We ran TASK on interstitial oxygen near the interface between amorphous HfO$_2$ and the underlying amorphous In$_2$O$_3$ (1.0 Å into the amorphous In2O3 from interface 1, bonded to 1 Hf + 2 In at charge +2, bonded to 2 Hf + 2 In at charge -2) (remark: one site in one model; the glass itself may hold the carrier; the defect moves or rebonds away from this site; not converged with the cell's size; the same calculation in HSE06 missed its lab check) and found that its thermodynamic charge-state transition energy (+2/0) measured from the valence band top of amorphous In$_2$O$_3$ is 0.37 eV.